Au1 In1 Ni2 in P4/mmm was studied in PBEsol, where its elastic constant C33 equals 210.2 GPa, its elastic constant C44 equals 98.61 GPa, its Poisson's ratio (Hill average) equals 0.325, its longitudinal speed of sound in a polycrystal equals 4.550 km/s, its transverse speed of sound in a polycrystal equals 2.316 km/s and its elastic Debye temperature equals 319.5 K.
Co1 Cs2 F1 S2 in P-3m1 (+1.5% uniaxial strain along [0001]) was studied in PET-OMAD-S (machine-learned potential), where its volume equals 21 Å³/atom.